Calculated properties

| crystal | system | functional | remark | result |
|---|---|---|---|---|
| aluminium nitride | B$_\text{Al}$–Zr$_\text{Al}$ pair, lowest-energy structure taken separately for each charge | r²SCAN | not checked against measurements | P$_{min}$ (q = +1, E$_F$ at VBM), lowest principal value of the elastic dipole tensor P$_{ij}$ (P > 0 for expansion) -4.7 eV; middle principal elastic dipole moment at charge +1, Fermi level at VBM (sign convention: positive expands the crystal) -2.6 eV; elastic dipole tensor, max. principal value (q = +1, E$_F$ at VBM, > 0 for expansion) 0.5 eV |
| monoclinic hafnium(IV) oxide | In$_\text{Hf}$–Cu$_\text{i}$ pair, lowest-energy structure taken separately for each charge | HSE | not checked against measurements | P$_{min}$ (q = +2, E$_F$ at VBM), lowest principal value of the elastic dipole tensor P$_{ij}$ (P > 0 for expansion) 7.2 eV; middle principal elastic dipole moment at charge +2, Fermi level at VBM (sign convention: positive expands the crystal) 12.3 eV; elastic dipole tensor, max. principal value (q = +2, E$_F$ at VBM, > 0 for expansion) 16.1 eV |
| α-aluminum(III) oxide | Se$_\text{O}$ defect, lowest-energy structure taken separately for each charge | r²SCAN | not checked against measurements | minimum principal component of the elastic dipole tensor for q = 0 (positive = expansive) 20.4 eV; median of the three elastic dipole tensor eigenvalues for the defect with charge 0 (positive when the crystal tends to expand) 28.9 eV; highest principal component of the elastic dipole tensor, P$_{max}$ (charge state 0, positive for expansion of the host) 39.3 eV |
| gallium mononitride | Ca$_\text{Ga}$–Ga$_\text{i}$ pair, lowest-energy structure taken separately for each charge | DD-r²SCAN | not checked against measurements | minimum principal component of the elastic dipole tensor for q = 0 (positive = expansive) 26.9 eV; median of the three elastic dipole tensor eigenvalues for the defect with charge 0 (positive when the crystal tends to expand) 36.8 eV; highest principal component of the elastic dipole tensor, P$_{max}$ (charge state 0, positive for expansion of the host) 50.9 eV |